* h-BN, O interstitial (O_i): HSE06 d_min(O–B), q = 0 1.45 Å, d_min(O–B), q = -1 1.51 Å, d_min(O–B), q = -2 1.56 Å
* cubic BAs (space group F-43m), O interstitial (O_i): r2SCAN d_min(O–B), q = 0 1.37 Å
* zinc-blende BP (space group F-43m), O interstitial (O_i): r2SCAN d_min(O–B), q = 0 1.38 Å